First-principles data

Task: estimate the r²SCAN+U result for NaNiFeO3 (P21/m).
Answer: formation energy per atom -1.60 eV per atom